Simulation summary

compound & space group & case & functional & remark & result \\
\hline
ReWO$_{6}$ & Pmma & $\mathrm{Cl_{O}}$ center (site 5 of 5), 1/24 substitution & PW91 & doubtful & electronic density of states near the Fermi level (within about 0.4 eV) 0.158 states/eV per atom \\
Ge4InBiSb2Te10 & Pm & - & DFT (PBE) & doubtful: the cell and its end members may not have kept one structure & E$_{mix}$ (ref. Ge$_{2}$BiSbTe$_{5}$ and Ge$_{2}$InSbTe$_{5}$, both Cm) 2.186 meV per atom \\